Calculated properties

G₀W₀@r2SCAN run on Mg₃Rh₄Sb (R3̄m) finished: τ_e at 2 eV (G₀W₀) = 8.1 fs, G0W0 electron inelastic mean free path at 2 eV = 7.0 nm, G0W0 electron inelastic mean free path at 5 eV = 1.3 nm, inelastic lifetime τ of 2 eV holes in the G0W0 approximation = 6.8 fs, G0W0 hole inelastic mean free path at 2 eV = 1.3 nm
G₀W₀@r2SCAN run on Zr4In2N (I41/amd) finished: τ_e at 2 eV (G₀W₀) = 5.0 fs, G0W0 electron inelastic mean free path at 2 eV = 1.3 nm, G0W0 electron inelastic mean free path at 5 eV = 0.3 nm, inelastic lifetime τ of 2 eV holes in the G0W0 approximation = 5.0 fs, G0W0 hole inelastic mean free path at 2 eV = 1.0 nm
G₀W₀@r2SCAN run on InHf₃N₂ (P6̄m2) finished: τ_e at 2 eV (G₀W₀) = 6.8 fs, G0W0 electron inelastic mean free path at 2 eV = 2.3 nm, G0W0 electron inelastic mean free path at 5 eV = 0.7 nm, inelastic lifetime τ of 2 eV holes in the G0W0 approximation = 4.8 fs, G0W0 hole inelastic mean free path at 2 eV = 1.8 nm
G₀W₀@r2SCAN run on Nb₅Si₃ (I4/mcm) finished: τ_e at 2 eV (G₀W₀) = 7.6 fs, G0W0 electron inelastic mean free path at 2 eV = 2.1 nm, G0W0 electron inelastic mean free path at 5 eV = 0.5 nm, inelastic lifetime τ of 2 eV holes in the G0W0 approximation = 6.9 fs, G0W0 hole inelastic mean free path at 2 eV = 1.1 nm
G₀W₀@r2SCAN run on SrInBi (Pnma) finished: τ_e at 2 eV (G₀W₀) = 7.8 fs, G0W0 electron inelastic mean free path at 2 eV = 3.21 nm, G0W0 electron inelastic mean free path at 5 eV = 0.8 nm, inelastic lifetime τ of 2 eV holes in the G0W0 approximation = 9.0 fs, G0W0 hole inelastic mean free path at 2 eV = 2.8 nm
G₀W₀@r2SCAN run on Ti₄CN (Imma), start: r²SCAN finished: τ_e at 2 eV (G₀W₀) = 4.1 fs, G0W0 electron inelastic mean free path at 2 eV = 0.8 nm, inelastic lifetime τ of 2 eV holes in the G0W0 approximation = 2.8 fs, G0W0 hole inelastic mean free path at 2 eV = 0.5 nm, G0W0 electron inelastic mean free path at 5 eV = 0.2 nm
G₀W₀@r2SCAN run on RuB2 (Pmmn) finished: τ_e at 2 eV (G₀W₀) = 5.3 fs, G0W0 electron inelastic mean free path at 2 eV = 3.0 nm, G0W0 electron inelastic mean free path at 5 eV = 1.1 nm, inelastic lifetime τ of 2 eV holes in the G0W0 approximation = 7.7 fs, G0W0 hole inelastic mean free path at 2 eV = 3.0 nm
G₀W₀@r2SCAN run on alpha-CaGe₂ finished: τ_e at 2 eV (G₀W₀) = 11.4 fs, G0W0 electron inelastic mean free path at 2 eV = 4.3 nm, G0W0 electron inelastic mean free path at 5 eV = 0.7 nm, inelastic lifetime τ of 2 eV holes in the G0W0 approximation = 16.3 fs, G0W0 hole inelastic mean free path at 2 eV = 7.5 nm
G₀W₀@r2SCAN run on Li₃Ag (Pmmn) finished: τ_e at 2 eV (G₀W₀) = 3.5 fs, G0W0 electron inelastic mean free path at 2 eV = 3.0 nm, G0W0 electron inelastic mean free path at 5 eV = 0.9 nm, inelastic lifetime τ of 2 eV holes in the G0W0 approximation = 2.8 fs, G0W0 hole inelastic mean free path at 2 eV = 1.4 nm
G₀W₀@r2SCAN run on Sc₃Bi₂Se (Immm), start: r²SCAN finished: τ_e at 2 eV (G₀W₀) = 2.4 fs, G0W0 electron inelastic mean free path at 2 eV = 0.5 nm, inelastic lifetime τ of 2 eV holes in the G0W0 approximation = 10.1 fs, G0W0 hole inelastic mean free path at 2 eV = 3.4 nm, G0W0 electron inelastic mean free path at 5 eV = 0.8 nm
G₀W₀@r2SCAN run on Ta3SiN4 (Pm-3m) finished: τ_e at 2 eV (G₀W₀) = 3.9 fs, G0W0 electron inelastic mean free path at 2 eV = 1.9 nm, G0W0 electron inelastic mean free path at 5 eV = 1.22 nm, inelastic lifetime τ of 2 eV holes in the G0W0 approximation = 5.9 fs, G0W0 hole inelastic mean free path at 2 eV = 5.8 nm
G₀W₀@r2SCAN run on MgSb₂ (Immm) finished: τ_e at 2 eV (G₀W₀) = 9.9 fs, G0W0 electron inelastic mean free path at 2 eV = 8.5 nm, G0W0 electron inelastic mean free path at 5 eV = 2.5 nm, inelastic lifetime τ of 2 eV holes in the G0W0 approximation = 7.2 fs, G0W0 hole inelastic mean free path at 2 eV = 5.3 nm
G₀W₀@r2SCAN run on Li₆MgIn₂ (Pnnm) finished: τ_e at 2 eV (G₀W₀) = 8.0 fs, G0W0 electron inelastic mean free path at 2 eV = 4.4 nm, G0W0 electron inelastic mean free path at 5 eV = 1.1 nm, inelastic lifetime τ of 2 eV holes in the G0W0 approximation = 2.5 fs, G0W0 hole inelastic mean free path at 2 eV = 1.2 nm
G₀W₀@r2SCAN run on Ni3P (I-4) finished: τ_e at 2 eV (G₀W₀) = 5.9 fs, G0W0 electron inelastic mean free path at 2 eV = 1.6 nm, G0W0 electron inelastic mean free path at 5 eV = 0.9 nm, inelastic lifetime τ of 2 eV holes in the G0W0 approximation = 2.3 fs, G0W0 hole inelastic mean free path at 2 eV = 0.1 nm
G₀W₀@r2SCAN run on V₄AlC₃ MAX phase (P6₃/mmc) finished: τ_e at 2 eV (G₀W₀) = 3.3 fs, G0W0 electron inelastic mean free path at 2 eV = 0.6 nm, G0W0 electron inelastic mean free path at 5 eV = 0.4 nm, inelastic lifetime τ of 2 eV holes in the G0W0 approximation = 8.0 fs, G0W0 hole inelastic mean free path at 2 eV = 2.41 nm
G₀W₀@r2SCAN run on Zr₂Co₂Zn (Immm) finished: τ_e at 2 eV (G₀W₀) = 4.7 fs, G0W0 electron inelastic mean free path at 2 eV = 1.5 nm, G0W0 electron inelastic mean free path at 5 eV = 0.5 nm, inelastic lifetime τ of 2 eV holes in the G0W0 approximation = 5.5 fs, G0W0 hole inelastic mean free path at 2 eV = 0.7 nm